Calculated properties

[GGA-PBE] alpha-NiS (space group P63/mmc), +2.4% shear strain between [11-20] and [1-100]: density of states within about 0.2 eV of the Fermi energy = 0.660 states/eV per atom, Fermi velocity averaged over the Fermi surface = 3.282 10⁵ m/s, elastic strain energy = 0.413 meV per atom, shear component of the stress tensor = 0.461 GPa
[PBE+D3] LiOH (space group P4/nmm), ε_[100] = -0.75%, uniaxial: elastic strain energy = 0.049 meV per atom, longitudinal stress in uniaxial tension (+) or compression (−) = -0.483 GPa
[r²SCAN] Sr2CaGa3Si3H3 (space group R3): atomic volume = 18.2 A^3/atom
[SCAN] Sn3N4 (space group I-43d): atomic volume = 14.9 A^3/atom